Computed values

[r2SCAN] amorphous In-Ga-Zn-O (In:Ga:Zn = 2:3:1), 11 O atoms (those within 4 Å of the defect) at interstitial H (charge -1; as H on metal; nearest metals In at 1.8 Å, In at 2.1 Å, Ga at 2.7 Å, Ga at 2.8 Å and In at 3.2 Å) (remark: not checked against measurements; a learned potential made the glass; the structure isn't a minimum in HSE06; usually not the lowest form at this charge; includes a lasting rearrangement of the glass; without the cell's charged background, about 0.2 eV higher per unit of positive charge): mean initial-state O 1s binding-energy shift (relative to the same atoms without the defect) = -0.02 eV